Within DFT (PBEsol), the band of the bend of OH bonded to two Hf (mixed with the skeletal bend at OH bonded to two Hf; symmetric Hf-O stretch of OH bonded to two Hf; the 5th highest in wavenumber of 5 such; 2 modes per cell) at the reacting site before the step O-H* + O-HfCl3* → (O)2HfCl2* + HCl (earlier: HfCl4 binds at O-H and loses Cl as HCl) on hydroxylated m-HfO$_2$($\bar{1}$11) surface (OH coverage: 2.3 nm⁻² terminal, 2.3 nm⁻² bridging) (cell covering 1.3 square nanometres) (remark: such values missed their lab check in r2SCAN+rVV10; less sure, as it couples to atoms that were held) is found to have an intensity-weighted band center in the harmonic approximation of 481 1/cm.
Within ωB97M-V//r²SCAN+rVV10, the reaction Y* + F* + HNMe2(g) → Y(NMe2)* + HF(g) at a top Y atom (originally bonded to 8 F) on YF$_3$(010) surface (simulation cell with a 1.66 nm² cross-section parallel to the surface) (remark: not checked against measurements) is found to have a reaction energy of ligand uptake of 1.43 eV.
Within HSE06-D3(BJ)//r²SCAN+rVV10, the reaction OH* + EtOH → OEt* + H2O (EtOH = ethanol) on w-CoO(0001) with a bridging OH density of 5.7 × 10¹⁴ cm⁻² (Co native oxide model) (cell footprint 1.40 nm²) (remark: not checked against measurements) is found to have a reaction energy from the separated reactants to the adsorbed products of -1.28 eV, an E(separated products) − E(separated reactants) of 0.47 eV, a reaction energy between isolated reactants and isolated products, surface annealed of -0.12 eV and an energy cost of desorbing the volatile by-product of 1.74 eV.
Within DD-RSH-CAM, a chromium-on-aluminum substitution ($\mathrm{Cr_{Al}}$) in CuAu-ordered AlAs$_2$Ga (space group No. 115) (ordered alloy) (remark: this method missed its lab check on levels) is found to have a spectral width of the emission at T = 300 K (e⁻ capture, initial q = 0) of 0.24 eV.
Within scalar-relativistic r²SCAN, a free pair of neutral hydrogen and lead atoms (μ < 0 if Pb is δ−, lowest-energy electronic solution found) is found to have a dipole moment at a separation of 0.3 Å of -0.02 D, a dipole moment at a separation of 0.35 Å of -0.02 D, a dipole moment at a separation of 0.4 Å of -0.01 D, a dipole moment at a separation of 0.45 Å of -0.02 D, a dipole moment at a separation of 0.5 Å of -0.05 D and a dipole moment at a separation of 0.6 Å of -0.18 D.
Within DFT (r2SCAN), a carbon–hydrogen defect pair ($\mathrm{C_{Si}}$–$\mathrm{H_{i}}$) in β-N$_4$Si$_3$ (total magnetization (μB): 1 for q = 0, 0 for q = -1, metastable minimum for q = 0) (remark: it has rearranged away from the named sites; one charge is never the lowest (negative U); from an extrapolated curve; such barriers missed their lab check, and real ones can be far lower) is found to have a hole capture barrier E$_b$ (classical, CCD, initial charge state q = -1) of 0.09 eV.
C on Si's site next to interstitial Cu in alpha-quartz SiO2 (space group P3221) (charge +2, spin 1/2, about C1 symmetry, nucleus: O with 2 Si at 1.65 to 1.68 Å and 1 Cu at 2.14 Å, 2.14 Å from the atom with the most spin) was studied in r²SCAN on HSE06 geometries (remark: in a test radical the isotropic part was over 25% off the all-electron value), where its a$_{iso}$(¹⁷O) equals -47.5 MHz and its b(¹⁷O) in A∥ = a + 2b equals -14.9 MHz.
Within r²SCAN+rVV10, Ni_4 on TiN(111) whose next N layer is fully replaced by NH (adsorbed without reacting with the surface) (remark: this method missed its lab check; an idealized termination) is found to have an energy of the heaped or upright form less the flat-lying form of 0.59 eV.
the reaction of Nb(O)(OH)2(ONb(O)(OH)2) with H2O2 in water to yield Nb(O)(OH)3 and Nb(O)(OH)2(OOH) (undissociated molecules at 1 mol/L in pure water, no explicit solvent) was studied in r²SCAN-D4/SMD//B3LYP-D4 (remark: checked against only a few measurements), where its ΔG of reaction (25 °C) equals 11.1 kJ/mol.
the Rh adatom on the Al-terminated (210) surface of CsCl-type RhAl (unreconstructed surface, lowest-energy termination) was studied in DFT (PBEsol) (remark: not checked against measurements), where its effective formation energy for the stoichiometric composition of the bulk at 300 °C, relative to that bulk equals 0.68 eV.
A Zn atom (bonded to 4 O at 1.91 to 2.09 Å) in amorphous phase of In-Ga-Zn-O with 4:2:3 cation stoichiometry (melt-quench model no. 6, without defects) was studied in r²SCAN with semicore states (remark: such values missed their lab check; a learned potential made the glass), where its ⁶⁷Zn NMR quadrupolar coupling parameter C_Q equals -22.5 MHz.
[Cu(C$_2$H$_7$NO)(OH)(H$_2$O)$_2$]+ in aqueous media (square pyramidal, doublet, ligand bound by 1 alcohol OH and 1 amine N, protonated at coordinated alcohol O; ligand, in any protonation state: ethanolamine) was studied in B3LYP-D4/C-PCM with no outer waters, where its distance from the most positive H to its bonded O atom equals 0.972 Å, its E$_{ZPE}$ equals 426.4 kJ/mol and its coordination number of Cu equals 5.
Gold diffusion via vacancies in tantalum carbide (TaC) (space group No. 225) (C-site substitutional–vacancy pair, vacancy also on the C site) was studied in PBEsol on r²SCAN geometries (remark: the same calculation in r2SCAN missed its lab check), where its activation energy of diffusion at a fixed vacancy concentration equals 3.40 eV.
An In atom (bonded to 5 O; 2.77 Å from the defect) at interstitial H (charge +1; as a hydroxyl; nearest metals Zn at 2.5 Å, In at 2.5 Å, Zn at 2.7 Å, In at 2.8 Å and Ga at 3.5 Å) in amorphous phase of In-Ga-Zn-O with 3:1:2 cation stoichiometry was studied in DFT (r2SCAN) (remark: such values missed their lab check, which had only other elements; a learned potential made the glass; includes a lasting rearrangement of the glass), where its C_Q (e²qQ/h) of ¹¹⁵In equals -390 MHz and its asymmetry parameter of the nuclear quadrupole interaction equals 0.58.
a free pair of neutral antimony and tellurium atoms (lowest-lying state found, unrestricted orbitals) was studied in scalar-relativistic r²SCAN, where its ⟨S^2⟩ at 0.35 Å separation equals 0.75, its ⟨S^2⟩ at 0.4 Å separation equals 0.75, its ⟨S^2⟩ at 0.45 Å separation equals 0.75, its ⟨S^2⟩ at 0.5 Å separation equals 0.76, its ⟨S^2⟩ at 0.6 Å separation equals 0.75 and its ⟨S^2⟩ at 0.7 Å separation equals 8.75.
Within r²SCAN ΔSCF, Bi on Zr's site in monoclinic ZrO2 (space group P21/c) (charge +1, atom: O with 1 Bi at 2.14 Å and 3 Zr at 2.21 to 2.31 Å, 2.1 Å from the defect) (remark: such values missed their lab check) is found to have an O 1s BE shift referenced to the same crystallographic site in the pristine host of 0.41 eV, an O 1s binding energy minus its site-averaged value in the defect-free lattice of 0.63 eV, an O 1s BE shift due to initial-state effects, relative to the same lattice site in the pristine bulk of 0.79 eV and a final-state term of the O 1s CLS (referenced to the equivalent site in the defect-free bulk) of -0.38 eV.